DFT results

When a neutral S vacancy (site 6 of 7) in monoclinic NbW₃S₇Se (Cm, No. 8) (cell size N_atoms = 24) is calculated with LDA, the DOS near EF (about ±0.4 eV) is 0.191 states/eV per atom.
We ran r2SCAN on tetragonal zircon BiVO₄ and found that its formation energy is -2.12 eV per atom.